monoclinic SbSiSe in C2/m | hybrid DFT (HSE06) | theoretical min. direct gap 1.57 eV | bandgap calculated with spin–orbit coupling (SOC) 1.08 eV
tetragonal Li2HgGeSe4 in I-42m | hybrid DFT (HSE06) | theoretical min. direct gap 1.89 eV | bandgap calculated with spin–orbit coupling (SOC) 1.76 eV; vs experiment: Li2HgGeSe4 (orthorhombic, Pmn21): band gap 2.27 eV
cubic KH in Fm-3m | hybrid DFT (HSE06) | theoretical min. direct gap 4.50 eV
orthorhombic Sc2TeSe2 in Immm | hybrid DFT (HSE06) | theoretical min. direct gap 2.09 eV | bandgap calculated with spin–orbit coupling (SOC) 1.27 eV
γ-P3N5 in Imm2 | hybrid DFT (HSE06) | theoretical min. direct gap 4.82 eV
tetragonal Mg4Te3Se in P-4m2 | hybrid DFT (HSE06) | theoretical min. direct gap 3.06 eV
tetragonal Ag2MgSnSe4 in P-42m | hybrid DFT (HSE06) | theoretical min. direct gap 0.92 eV | bandgap calculated with spin–orbit coupling (SOC) 0.84 eV
Ge | hybrid DFT (HSE06) | theoretical min. direct gap 0.87 eV
tetragonal Zn2GeS4 in I-42m | hybrid DFT (HSE06) | theoretical min. direct gap 3.60 eV | crystal density 3.63 g/cm3 | ΔE vs. competing phases 17 meV atom⁻¹
ilmenite-type MgSnO3 in R-3 | hybrid DFT (HSE06) | theoretical min. direct gap 4.82 eV | crystal density 5.64 g/cm3 | ΔE vs. competing phases 15 meV atom⁻¹
monoclinic Ba2AlH7 in C2/c | hybrid DFT (HSE06) | theoretical min. direct gap 4.17 eV
tetragonal CsLiZnTe2 in I-4m2 | hybrid DFT (HSE06) | theoretical min. direct gap 2.49 eV | bandgap calculated with spin–orbit coupling (SOC) 2.19 eV
orthorhombic BeAl2SiN4 in Pmn2_1 | hybrid DFT (HSE06) | theoretical min. direct gap 6.52 eV | crystal density 3.27 g/cm3 | ΔE vs. competing phases 26 meV atom⁻¹
monoclinic Cd3Se2S in Cc | hybrid DFT (HSE06) | theoretical min. direct gap 1.69 eV | bandgap calculated with spin–orbit coupling (SOC) 1.59 eV
CuMg2InSe4 in I-42m | hybrid DFT (HSE06) | theoretical min. direct gap 1.87 eV | bandgap calculated with spin–orbit coupling (SOC) 1.79 eV
orthorhombic Ca2(O2)F2 in Cmce | hybrid DFT (HSE06) | theoretical min. direct gap 5.72 eV